compound; case; theory; remark; effective correlation energy U (negative for negative-U behavior), charge state -1 [eV]
interstitial O near the SiO2 interfaces with the +c and −c polar faces of 4H-SiC (interface model 3); interface 1 of SiO2 on Si-face 4H-SiC (0001), 4.6 Å into the 4H-SiC, coordinated by 1 C and 1 Si in charge state 0 and by 3 Si in charge state -2; DFT-HSE06; "one site in one model; this method missed its lab check"; -1.32